compound, symmetry, method, remark, net magnetization [Bohr magnetons per atom]
CsLiMnTe2, I-4m2, DFT (r2SCAN), -, 0.00
orthorhombic Ca3Mn2O7, Cmc21, r2SCAN+U, -, 0.00
Pd2ClF3, P-1, DFT (r2SCAN), -, 0.00
manganese vanadium oxide (MnV3O5), P-1, r2SCAN+U, -, 0.00
strontium rhodium hydride (Sr2RhH5), Pmn21, r2SCAN+rVV10, -, 0.00
CrVAsO6, P42nm, DFT (r2SCAN), -, 0.00
scheelite-type strontium chromate, -, DFT (PBE), -, 0.00
monoclinic lithium carbonate, -, DFT (r2SCAN), -, 0.00
Hf2TaW2C5, I4/mmm, DFT (r2SCAN), -, 0.00
palladium osmium oxide (PdOs2O6), P42/mnm, DFT (PBEsol), -, 0.00
lithium neodymium tungsten oxide (LiNd2WO6), P21/c, DFT (PBE), 4f moments left out, 0.10
cesium zirconium vanadium fluoride (CsZrVF7), Cmcm, r2SCAN+U, -, 0.00
sodium vanadium fluoride (NaVF3), Pnma, r2SCAN+U, -, 0.00
BaNi2Sn2 intermetallic, I4/mmm, DFT (r2SCAN), -, 0.00
CsGdCl4, P-1, DFT (r2SCAN), -, 1.17
copper iron chloride (CuFeCl4), P-42c, r2SCAN+U+rVV10, the magnetic order is undecided, 0.00